cubic InIr4Se8 in F-43m by r2SCAN → lightness (L*) 67, a* 0.00, CIE b* 0.00, CIELAB chroma 0.00